At the r2SCAN+rVV10 level, tungsten(VI) oxytetrafluoride (WOF₄) (I4) shows a density of 5.80 g/cm³, an energy above competing phases of -19 meV/atom and a cohesive energy of 5.28 eV/atom. Experiment gives WOF4 (monoclinic, C2/m) a density of 5.07 g/cm³.
At the r2SCANh level, CoCu₁₆Y₇O₃₂ (C2) shows a volume of 10.6 Å³ per atom.
At the r2SCAN+rVV10 level, the (10-12) surface of YGa3 (P63/mmc) shows a work function of 3.78 eV.
At the HSE06 level, Ag7Cr8Hf8SnS32 (Fmm2) shows a theoretical band gap of 0.00 eV.